Task: estimate the optB88-vdW result for Nb10CoIr (C2/m, no. 12).
Answer: density of states within about 0.4 eV of the Fermi level 0.927 states/eV per atom

Task: estimate the r²SCAN result for KNaI2Cl4 (P-1, no. 2).
Answer: highest zone-centre vibration of the computed cell 263.2 cm⁻¹ and energy of mixing from KICl2 and NaICl2 in the C2/c structure 2.700 meV/atom

Q: What does HSE03 give for Y2AgSn (Amm2, no. 38)?
A: The volume is 27 Å³ per atom.

Task: estimate the PBEsol+D3(BJ) result for BaAgI2Br (C2, no. 5).
Answer: volume 35 Å³ per atom